ZnCdTe2 (I-42d, tetragonal), neutral tellurium self-interstitial, 32 atoms/cell | DFT-HSE06 | calculated widest gap near the Fermi level 1.801 eV | calculated gap between filled and empty levels 1.801 eV
MoReS2Se2 (P21/m, monoclinic) | PBE+D3(BJ) | lattice constant a 5.536 Å | lattice constant b 3.171 Å | lattice constant c 12.54 Å | density 7.606 g/cm³ | mean distance to the nearest neighbour 2.427 Å | β of the conventional cell 90.50 °
half-Heusler TiPtGe (F-43m, cubic), cobalt-for-platinum substitution, site fraction 1/8 | DFT-PBE | substitution energy 1.1 eV
NbP (I41md), (110) surface, 7.0 Å film | DFT-PBE | work function 3.9 eV
cubic perovskite KMnF3 (Pm-3m), Cs substituting for K, 1 in 8 | DFT-PBE | net spin moment of the cell 0.000 μB | largest spin moment on one atom 4.822 μB
CuInAl (F-43m, cubic) | DFT (LDA) | density of states within about 0.2 eV of the Fermi level 0.332 states/eV per atom | mean Fermi velocity 11.75 10⁵ m/s
LaSO (Cmce, orthorhombic), (110) surface, 10.7 Å thick film | DFT-PBEsol | electron affinity 1.8 eV
NbMoW2S3Se5 (Pm, monoclinic) | r2SCAN+rVV10 | density of states within about 0.4 eV of the Fermi level 0.229 states/eV per atom
CoNiSi2 (Pmm2, orthorhombic), (110) surface, 4.3 Å thick film | DFT (LDA) | magnetic moment 0.0 μB/atom
Mg2GeSnN4 (Pc, monoclinic) | DFT (LDA) | electron effective mass 0.21 m_e
HfZrTi2O8 (P1, triclinic) | PET-OMAD-S (machine-learned potential) | volume 10 Å³/atom
ZrS2 (P-3m1), under -4.5% of biaxial strain in the (0001) plane | PBE+D3(BJ) | calculated gap between filled and empty levels 0.197 eV